Calculated properties

| Compound | Symmetry | Case | Theory | Remark | Result |
|---|---|---|---|---|---|
| GaMoO3 | P63/mmc | temperature: 300, grain: 20, mass of: Ga, mass: 27.0 | Boltzmann equation in r²SCAN+U, with Ga's mass set to 27 | without scattering by spins | lattice thermal conductivity along the b axis at 300 K (BTE, r2SCAN+U) with the atomic mass of one element modified 56.81 W/m·K; r²SCAN+U Boltzmann transport lattice thermal conductivity κ_lat along c at 300 K with one element assigned a different mass 39.62 W/m·K; r2SCAN+U mean phonon thermal conductivity κph from the Boltzmann transport equation for 20 nm grains at 300 K with the mass of one atomic species altered 11.23 W/m·K |
| MgNiO2 | P4/mmm | temperature: 300, mass of: Mg, mass: 58.7 | Boltzmann equation in r²SCAN+U, with Mg's mass set to 58.7 | without scattering by spins | lattice thermal conductivity along the b axis at 300 K (BTE, r2SCAN+U) with the atomic mass of one element modified 39.65 W/m·K; r²SCAN+U Boltzmann transport lattice thermal conductivity κ_lat along c at 300 K with one element assigned a different mass 35.45 W/m·K |
| BaLu2MnO5 | Pnma | temperature: 300, mass of: Ba, mass: 300.0 | Boltzmann equation in r²SCAN+U, with Ba's mass set to 300 | without scattering by spins | lattice thermal conductivity along the b axis at 300 K (BTE, r2SCAN+U) with the atomic mass of one element modified 3.19 W/m·K; r²SCAN+U Boltzmann transport lattice thermal conductivity κ_lat along c at 300 K with one element assigned a different mass 2.62 W/m·K |
| Ge3Ni2O8 | R-3m | temperature: 300, mass of: Ni, mass: 24.3 | Boltzmann equation in r²SCAN+U, with Ni's mass set to 24.3 | without scattering by spins | lattice thermal conductivity along the b axis at 300 K (BTE, r2SCAN+U) with the atomic mass of one element modified 20.07 W/m·K; r²SCAN+U Boltzmann transport lattice thermal conductivity κ_lat along c at 300 K with one element assigned a different mass 8.15 W/m·K |
| AlB2CrO6 | R-3 | temperature: 300, mass of: Al, mass: 52.0 | Boltzmann equation in r²SCAN+U, with Al's mass set to 52 | without scattering by spins | lattice thermal conductivity along the b axis at 300 K (BTE, r2SCAN+U) with the atomic mass of one element modified 36.13 W/m·K; r²SCAN+U Boltzmann transport lattice thermal conductivity κ_lat along c at 300 K with one element assigned a different mass 31.48 W/m·K |